{"formula": "SiSn", "sg": "I-4m2", "xc": "PET-OMAD-S (machine-learned potential)", "lowest Γ-point phonon frequency excluding acoustic modes (imaginary reported as negative) [cm^-1]": 44.18}
{"formula": "Sr2ZrPbO6", "sg": "P4/m", "xc": "MACE-MPA-0 (machine-learned potential)", "lowest Γ-point phonon frequency excluding acoustic modes (imaginary reported as negative) [cm^-1]": -51.08}
{"formula": "AgCuPdAl", "sg": "F-43m", "xc": "GGA-PBEsol", "lowest Γ-point phonon frequency excluding acoustic modes (imaginary reported as negative) [cm^-1]": 134.3}
{"formula": "RuIr", "sg": "P-6m2", "case": "-3.6% biaxial strain in the (0001) plane", "xc": "CHGNet 0.3.0 (machine-learned potential)", "lowest Γ-point phonon frequency excluding acoustic modes (imaginary reported as negative) [cm^-1]": 91.47}
{"formula": "Hf2ZrTiS8", "sg": "P-42m", "xc": "SevenNet-l3i5 (machine-learned potential)", "lowest Γ-point phonon frequency excluding acoustic modes (imaginary reported as negative) [cm^-1]": 54.24}
{"formula": "Ti2TaNbO8", "sg": "C2/m", "xc": "MACE-MPA-0 (machine-learned potential)", "lowest Γ-point phonon frequency excluding acoustic modes (imaginary reported as negative) [cm^-1]": -55.43}
{"formula": "SnWTe8", "sg": "P422", "xc": "optB88-vdW", "lowest Γ-point phonon frequency excluding acoustic modes (imaginary reported as negative) [cm^-1]": 12.50}
{"formula": "MgGa2P2", "sg": "R-3m", "xc": "GGA-PBE", "lowest Γ-point phonon frequency excluding acoustic modes (imaginary reported as negative) [cm^-1]": 85.41}
{"formula": "α-quartz SiO2", "sg": "P3_121", "case": "+2% uniaxial strain along [0001], other dimensions held", "xc": "GGA-PBEsol", "lowest Γ-point phonon frequency excluding acoustic modes (imaginary reported as negative) [cm^-1]": 115.7, "⟨ε_∞⟩": 2.456, "direction-averaged n(0)": 1.567, "refractive index difference n_e − n_o": 0.016, "expt.": "unstrained SiO2 (quartz (amethyst), P3121): size of the birefringence 0.009 (single crystal); unstrained SiO2 (quartz, P3121): refractive index 1.553 (at 589.3 nm, 293 K); unstrained SiO2 (α-quartz, P3121): electronic permittivity 2.4"}
{"formula": "Bi2Sb2Se3Te3", "sg": "Cm", "case": "at 1.5 GPa", "xc": "PET-MAD-S 1.6+D3(BJ) (machine-learned potential)", "lowest Γ-point phonon frequency excluding acoustic modes (imaginary reported as negative) [cm^-1]": 34.88}
{"formula": "CaPbF4", "sg": "R-3m", "case": "+2% biaxial strain in the (0001) plane", "xc": "GGA-PBEsol", "lowest Γ-point phonon frequency excluding acoustic modes (imaginary reported as negative) [cm^-1]": 82.97, "⟨ε_∞⟩": 2.875, "direction-averaged n(0)": 1.696, "refractive index difference n_e − n_o": 0.003}
{"formula": "WS2", "case": "atomically thin sheet, +2% biaxial strain in its plane", "xc": "GFN1-xTB (tight binding)", "lowest Γ-point phonon frequency excluding acoustic modes (imaginary reported as negative) [cm^-1]": 300.5}
{"formula": "In4AlSb5", "sg": "R3m", "xc": "PET-OMat-S (machine-learned potential)", "lowest Γ-point phonon frequency excluding acoustic modes (imaginary reported as negative) [cm^-1]": 22.19}
{"formula": "Ga2AlAs3", "sg": "Imm2", "xc": "PET-OMat-S (machine-learned potential)", "lowest Γ-point phonon frequency excluding acoustic modes (imaginary reported as negative) [cm^-1]": 75.67}
{"formula": "LaCuPCl", "sg": "R3m", "xc": "PET-MAD-S 1.6 (machine-learned potential)", "lowest Γ-point phonon frequency excluding acoustic modes (imaginary reported as negative) [cm^-1]": 40.72}
{"formula": "GaAl2N3", "sg": "P3m1", "case": "on the lattice of ScAl2N3", "xc": "GGA-PBEsol", "lowest Γ-point phonon frequency excluding acoustic modes (imaginary reported as negative) [cm^-1]": 148.9}
{"formula": "GeCSi10", "sg": "Cm", "xc": "GFN1-xTB (tight binding)", "lowest Γ-point phonon frequency excluding acoustic modes (imaginary reported as negative) [cm^-1]": 40.56}
{"formula": "GeSi2", "sg": "P-3m1", "case": "+3.6% biaxial strain in the (0001) plane, other dimensions held", "xc": "Tersoff (force field)", "lowest Γ-point phonon frequency excluding acoustic modes (imaginary reported as negative) [cm^-1]": 107.1}
{"formula": "Sr2PdZnO4", "sg": "P4/mmm", "xc": "SevenNet-0 (machine-learned potential)", "lowest Γ-point phonon frequency excluding acoustic modes (imaginary reported as negative) [cm^-1]": -98.98}
{"formula": "KBa4P3O", "sg": "I4/mcm", "xc": "SevenNet-0 (machine-learned potential)", "lowest Γ-point phonon frequency excluding acoustic modes (imaginary reported as negative) [cm^-1]": 42.76}
{"formula": "ScNbH2", "sg": "Pmmm", "case": "+3.6% biaxial strain in the (100) plane", "xc": "GGA-PBE", "lowest Γ-point phonon frequency excluding acoustic modes (imaginary reported as negative) [cm^-1]": 142.3}
{"formula": "Sc2InGaO6", "sg": "R3", "case": "+1.5% uniaxial strain along [1-100]", "xc": "GGA-PBEsol", "lowest Γ-point phonon frequency excluding acoustic modes (imaginary reported as negative) [cm^-1]": 147.3, "⟨ε_∞⟩": 4.787, "direction-averaged n(0)": 2.188}
{"formula": "LaHg2", "sg": "P6/mmm", "xc": "revPBE+D3(BJ)", "lowest Γ-point phonon frequency excluding acoustic modes (imaginary reported as negative) [cm^-1]": 45.20}
{"formula": "SnS2", "case": "atomically thin sheet, +3% biaxial strain in its plane", "xc": "PET-OMat-S (machine-learned potential)", "lowest Γ-point phonon frequency excluding acoustic modes (imaginary reported as negative) [cm^-1]": 181.0}
{"formula": "K2ClBr", "sg": "R-3m", "case": "+3% uniaxial strain along [11-20], other dimensions held", "xc": "vdW-DF-cx", "lowest Γ-point phonon frequency excluding acoustic modes (imaginary reported as negative) [cm^-1]": 80.63}
{"formula": "TiNbRu2", "sg": "P4/mmm", "case": "-2.25% uniaxial strain along [110]", "xc": "r²SCAN", "lowest Γ-point phonon frequency excluding acoustic modes (imaginary reported as negative) [cm^-1]": 135.9}
{"formula": "MoSi2-type Au2Al", "xc": "GGA-PBEsol", "lowest Γ-point phonon frequency excluding acoustic modes (imaginary reported as negative) [cm^-1]": 91.41}
{"formula": "Ba2ZnTeO6", "sg": "Fm-3m", "case": "-2% biaxial strain in the (001) plane", "xc": "GGA-PBEsol", "lowest Γ-point phonon frequency excluding acoustic modes (imaginary reported as negative) [cm^-1]": 72.79}
{"formula": "In2NiF4", "sg": "I4/mmm", "xc": "PET-OMat-S (machine-learned potential)", "remark": "not the ground state", "lowest Γ-point phonon frequency excluding acoustic modes (imaginary reported as negative) [cm^-1]": -58.27}
{"formula": "Li2TaNbS6", "sg": "R3", "case": "+1% biaxial strain in the (0001) plane", "xc": "GGA-PBE", "lowest Γ-point phonon frequency excluding acoustic modes (imaginary reported as negative) [cm^-1]": 64.15}
{"formula": "SrAl2TiO6", "sg": "R32", "xc": "MACE-MPA-0+D3(BJ) (machine-learned potential)", "lowest Γ-point phonon frequency excluding acoustic modes (imaginary reported as negative) [cm^-1]": -351.1}
{"formula": "ScAl2B2N5", "sg": "R3m", "xc": "PET-OMat-S (machine-learned potential)", "lowest Γ-point phonon frequency excluding acoustic modes (imaginary reported as negative) [cm^-1]": -25.45}